DFT results

| formula | symmetry | case | method | result |
|---|---|---|---|---|
| 4H-gallium monoselenide | - | under +3.6% shear between [11-20] and [0001] | PET-OMAD-S+D3(BJ) (machine-learned potential) | energy difference ΔE with respect to the unstrained lattice 1.176 meV atom⁻¹; shear stress 0.442 GPa |
| Ga2HgS2Se2 | P1, triclinic | - | DFT (PBEsol) | bulk modulus B 39 GPa |
| InPd5Sc4 | P4/mmm, tetragonal | - | SevenNet-l3i5 (machine-learned potential) | modulus of rigidity (Hill average) 18.44 GPa; VRH Young's modulus 52.44 GPa; c11 128.4 GPa; c12 105.5 GPa; c13 102.0 GPa; c33 129.0 GPa |
| Si2CP4 | Aea2, orthorhombic | under +5.4% shear between [010] and [100] | DFT (PBEsol) | density of states N(E) averaged over approximately EF ± 0.4 eV 0.156 states/eV per atom; energy difference ΔE with respect to the unstrained lattice 1.035 meV atom⁻¹; shear stress 0.311 GPa |
| HfZrSr2O6 | Fm-3m, cubic | in the Sr2ZrTiO6 lattice | r2SCAN meta-GGA | mean distance to the closest neighbouring atom 2.175 angstrom; average Hf-site bond length (6 nearest neighbors) 2.006 angstrom |
| BeCd3Se4 | R3m, rhombohedral | - | SCAN | effective mass of electrons 0.12 m_0 |
| PbHg4SeTe4 | Imm2 | - | optB88-vdW | calculated Eg 0.83 eV |
| BiSn2Zn2AsSb2 | P1, triclinic | +1.2% uniaxial strain parallel to [001] | DFT (PBEsol) | d_max from Sn to its first coordination shell 2.897 angstrom; strain averaged over the two transverse directions -0.336 % |